Computed values

ordered Sn0.4Si0.1Ge0.5 (Cm), neutral Sn vacancy (site 3 of 4), 30-site supercell, all Δμ = 0 relative to the elemental phases
functional: PBEsol
ΔEf: 1.37 eV